Calculated properties

* SnSiGe₂ (R3m), (11-20)-oriented surface, 4.2 Å layer with hydrogen surface passivation: PET-OMAD-S (machine-learned potential) surface energy γ relative to the bulk crystal and gas-phase H₂ 0.253 J/m^2
* Si₂GeSn (R3m), (11-20)-oriented surface, 8.1 Å layer with hydrogen surface passivation: PET-OMAD-S (machine-learned potential) surface energy γ relative to the bulk crystal and gas-phase H₂ 0.145 J/m^2